Simulation summary

rev-vdW-DF2 run on CdZnBr4 (P2/m), using the MgZnBr4 cell parameters finished: mean NN distance = 2.656 Å, Cd-site bond length averaged over the 6 nearest neighbours = 2.756 Å
GGA-PBE run on Al2SeS, two-dimensional structure finished: mh* (harmonic average over directions) = 2.427 m₀
HSE06@PBE run on Cd3STe2 (Cm), at 0.5 gigapascals finished: theoretical minimum direct band gap = 0.978 eV
LDA run on BiTeCl, sheet finished: theoretical minimum direct band gap = 1.634 eV
SevenNet-0+D3(BJ) (machine-learned potential) run on Bi3TaO7 (P-1) finished: B0 = 100 GPa
RPBE run on NbGe2 (I4/mmm) finished: near-Fermi-level density of states (DOS, window half-width ≈ 0.2 eV) = 0.315 states/eV per atom, mean magnitude of the group velocity on the Fermi surface = 6.924 10⁵ m/s
SevenNet-l3i5 (machine-learned potential) run on SnGeSi2O8 (Cmm2), under biaxial strain of -1.6% in the (100) plane finished: V/N = 9 Å3/atom
MACE-MPA-0 (machine-learned potential) run on FePtNi6 (P4/mmm), under uniaxial strain of +1% in the [100] direction finished: strain energy per atom = 0.577 meV per atom, longitudinal stress in uniaxial tension (+) or compression (−) = 1.601 GPa